Computed values

Calculations on platinum on a lattice site in α-Fe with DFT (PBEsol) (remark: the same calculation in RPBE missed its lab check) yield a defect relaxation volume of 7.5 Å^3, a biaxial strain coefficient of the formation energy, (110) plane, tensile strain positive of -131 meV/% and a strain coefficient of the formation energy for uniaxial stress along [100], tension positive of -32 meV/%. With harmonic transition-state theory on optB88-vdW//rev-vdW-DF2, we obtain for the reaction Hf(N(CH3)2)4(NH2)* → Hf(N(CH3)2)3(NH2)* + N(CH3)2* on Hf/N-terminated HfN(100) (remark: the same calculation in rev-vdW-DF2 missed its lab check on barriers) a log10(k_f/s⁻¹) at 200 °C of 6.7, a log10(k_f/s⁻¹) at 300 °C of 7.9, a log10(k_f/s⁻¹) at 400 °C of 8.7 and a log10 of the reverse rate constant in s⁻¹ at 300 °C, per site at unit coverages of 1.5. With RPBE, we obtain for Pd interface diffusion at the Ir(111) ∥ α-quartz SiO₂(0001) CSL interface (O-terminated) (matched at 13:4 surface cells, rotated by 13.9°, SiO2 strained by -0.4% and -0.4%) (remark: the same calculation in r2SCAN missed its lab check; an idealized interface) an E_segr vs the solute in its ground-state site in bulk Ir (<0 = bound) of -0.96 eV. With r2SCAN+rVV10, we obtain for a short-circuited Pt(111)/wurtzite Al₀.₆₇Sc₀.₃₃N(0001)/Pt(111) capacitor (8 cation planes thick, ordered alloy with zigzag chains of the rarer cation, fcc Pt strained to fit the film, abrupt single-domain model, with Ta in place of the metal of the electrode's first plane at its top interface, polarized toward the top interface) (remark: the same calculation in HSE06 missed its lab check; an electrode reconstructed) a conduction-band offset from the electrode Fermi level (P away from the interface) of 1.88 eV, a Φ_n (P pointing toward the interface) of 1.82 eV, a Schottky barrier for holes Φ_Bp (P away from the contact) of 1.42 eV and a φ_Bp at the interface where P points from the film into the electrode of 1.48 eV. With hybrid DFT (HSE06), we obtain for an O atom (bonded to 3 Si at 1.82 to 1.90 Å; 2.6 Å from the defect's centre; 0.4 Å into the 4H-SiC from the interface at the C face (000-1) of 4H-SiC) at a Si vacancy (charge +2; 1.4 Å into the 4H-SiC from the interface at the C face (000-1) of 4H-SiC) in a stack of 4H-SiC slab with SiO₂-covered polar surfaces (remark: one small model of the interface; atoms move off their sites) a ground-state intrinsic atomic orbital charge q_IAO of O of -0.80 e. With DD-r2SCAN, we obtain for the complex formed by a missing magnesium atom and a titanium-on-magnesium substitution in MgO (Fm3̄m, No. 225) (in its lowest form at each charge) (remark: not checked against measurements) a defect relaxation volume in charge state -2 at E_F = E_VBM of 8.2 Å^3 and a relaxation volume in charge state -2 with the Fermi level at the conduction band minimum of -12.5 Å^3. Calculations on an O atom (bonded to 2 Ga and 1 Zn at 1.78 to 1.95 Å) in a-Ga-Zn-O (cation ratio Ga:Zn = 2:1) (defect-free, quenched sample 6) with HSE06 on r2SCAN geometries (remark: such values missed their lab check; a learned potential made the glass) yield a NQCC C_Q for ¹⁷O of 4.94 MHz. Calculations on the reaction ZrCpCl3* → ZrCpCl2* + Cl* on Al-terminated D023-ZrAl3(110) with rev-vdW-DF2 (remark: this method puts whole depositions too far uphill) yield a surface reaction energy ΔE, each adsorbate in its own cell of -0.51 eV.